LaZnSbS (space group P4/nmm, No. 129) by PBE => density 5.789 g/cm³, mean distance to the nearest neighbour 2.809 Å, lattice constant a 4.645 Å, lattice constant c 9.521 Å, mean distance from the S site to its 4 nearest neighbours 2.804 Å
Li₃FeN₂ (space group Ibam, No. 72), +3.6% shear strain between [001] and [100] by rSCAN => magnetic moment 0.39 μB/atom